Simulation summary

With DFT-HSE06, we obtain for a (10-1)-oriented surface of InSb3S6 (space group P21/m) (terminated by S over Sb (out of SbS) and S, from the bulk band edges) an electron affinity of 4.16 eV.